Calculated properties

phenol adsorbed on α-cristobalite SiO2(101) with 4.9 single silanols per nm², coverage 0.61 per nm², intact; ωB97M-V//r2SCAN+rVV10 (remark: the same calculation in r2SCAN+rVV10 missed its lab check); energy of adsorption, negative when adsorption is favorable -0.88 eV
amorphous InGaZnO₄ quenched at 270 K/ps, In atom (neighbours O at 2.07, 2.08, 2.09, 2.14 and 2.26 Å; nearest metal Zn at 2.95 Å), defect-free quenched configuration #2; HSE06 ΔSCF on r2SCAN geometries (remark: not checked against measurements; a learned potential made the glass); EB(In 3d) − ⟨EB(In 3d, defect-free film)⟩ -0.06 eV
OH-terminated m-HfO₂(1̄11) (terminal OH: 2.3 nm⁻², bridging OH: 2.3 nm⁻²), O atom (in C6H15O3Si; bonded to C and Si, and to Hf of the surface; one of 2 alike) of the adsorbed product of the step O-H* + Si(OEt)4 → O-Si(OEt)3* + EtOH, adsorbate coverage of 0.76 per nm²; HSE06 ΔSCF on r2SCAN+rVV10 geometries (remark: its lab check passed, but had no case like this; the product may have lower forms); BE(O 1s) relative to E_vac of the surface prior to adsorption (single-line experimental calibration) 537.21 eV; O 1s core-level shift with respect to the substrate line 2.01 eV